DFT results

[r²SCAN molecular dynamics] H/Mo(110) at a coverage of 14.3 atoms/nm², recoil ejection of Mo from the surface, single MD trajectory, 8.582 eV outward normal recoil of Mo (10 Mo-Mo, 3 Mo-H surface bonds, depth 1.08 Å below the top atom), cell area 0.84 nm², 0 K: rise of the Mo (at 134.97 fs) = 3.51 Å, rise of the Mo (at 176.77 fs) = 4.00 Å